Formula  Symmetry  System  Theory  Remark  Result  observed
C2H6N10S2  P-1, No. 2  pressure: 1.5 GPa  DD-PBE0  -  computed smallest direct gap 4.173 eV  -
BaYFeNiO5  P4mm  -  r²SCAN  -  mass per unit volume 6.123 g/cm³; average distance from each atom to its closest neighbor 2.093 Å; cell length a 3.897 Å; lattice constant c 7.514 Å; mean Fe-site bond distance (CN = 5) 1.975 Å  -
N2TaW  P-6m2, No. 187  -3.6% (0001) biaxial strain, out-of-plane dimension fixed  PET-OMat-S (machine-learned potential)  without LO-TO splitting  highest-frequency Γ mode without LO–TO splitting 522 cm⁻¹  -
Ti2CoPt2CuAl2  P-4m2  +4.5% shear strain between [001] and [100]  r²SCAN  not the ground state  computed E_gap 0.00 eV  -
HfPt2Se5Te  P3m1, No. 156  -  r²SCAN+rVV10  without LO-TO splitting  highest-frequency Γ mode without LO–TO splitting 233 cm⁻¹  -
BaS2Y2  I4/mmm, No. 139  -  SevenNet-l3i5 (machine-learned potential)  doubtful: it relaxed to a cell whose proportions differ from the given one's by over 8%  formation energy -1.26 eV atom⁻¹  -
AgCd2InS4  Cm, No. 8  -  r²SCAN  -  cell length a 15.15 Å; lattice constant b 4.133 Å; lattice constant c 7.198 Å; mass per unit volume 4.765 g/cm³; average distance from each atom to its closest neighbor 2.489 Å; ∠(a, c) of the conventional cell 117.1 °  -
SnSe2  R-3m  -  rev-vdW-DF2  -  formation energy -0.34 eV atom⁻¹  SnSe2 (P-3m1): formation enthalpy -124.7 kJ/mol (298 K)